Computed values

We ran r2SCAN+rVV10 on In2TeSe (R3m) and found that its hole mass (harmonic mean over directions) is 0.120 m_e.
When a sheet of InSe (R3m) (3 layers) is calculated with GLLB-SC, the hole mass (harmonic mean over directions) is 1.598 m_e.
When monoclinic In₂Ga₂S₃Se (Pm) is calculated with PBE, the hole mass (harmonic mean over directions) is 0.548 m_e.
When cubic BaSrTi₂O₆ (Fm3̄m) is calculated with PBEsol (remark: doubtful), the hole mass (harmonic mean over directions) is 1.126 m_e.
When a 2D slab of ZrPt₂Se₂S₄ is calculated with PBE, the hole mass (harmonic mean over directions) is 1.358 m_e and the energy of mixing from Zr3Se2S4 and Pt3Se2S4 as such sheets is 68.44 meV/atom.
We ran revPBE+D3 on rhombohedral BiSbI₆ (R3) and found that its hole mass (harmonic mean over directions) is 1.444 m_e.
We ran PBEsol on tetragonal K₂PdBr₄ (P4/mmm) (remark: doubtful) and found that its hole mass (harmonic mean over directions) is 3.336 m_e.
We ran PBE on tetragonal Sr₂HfTiO₆ (I4/m) (remark: doubtful) and found that its hole mass (harmonic mean over directions) is 1.701 m_e.
We ran PBE on triclinic Ca₃CdC₄O₁₂ (P1̄) (remark: doubtful) and found that its hole mass (harmonic mean over directions) is 5.005 m_e.
We ran PBE on trigonal SnGe₂SeTe₂ (P3m1) (remark: doubtful: the gap is so narrow that the bands may be inverted) and found that its hole mass (harmonic mean over directions) is 0.084 m_e.
When triclinic ScInSiGeO₇ (P1) is calculated with PBE, the hole mass (harmonic mean over directions) is 2.142 m_e, the shear modulus (Hill average) is 54.76 GPa, the Young's modulus (Hill average) is 145.2 GPa, the highest zone-centre vibration of the computed cell is 1036 cm⁻¹, the energy of mixing from ScInGe2O7 and ScInSi2O7 in the C2 structure is 5.505 meV/atom and the Poisson's ratio (Hill average) is 0.326.
When Cs3Cu2AuZr3N6 (C222) is calculated with PBEsol (remark: doubtful: the gap is so narrow that the bands may be inverted), the hole mass (harmonic mean over directions) is 1.455 m_e.